PET-OMat-S+D3(BJ) (machine-learned potential) gives MgCd3Pb2O8 (R-3m) a lowest optical phonon frequency at Γ (imaginary shown as negative) of 67.99 cm^-1.
MS-PBEl predicts that VMoSi3Ge (Cm) (remark: doubtful: it includes the strain energy of another functional's geometry) has an enthalpy of mixing ΔH_mix from the C2/m end members VMoSi4 and VMoGe4 of 16.08 meV/atom.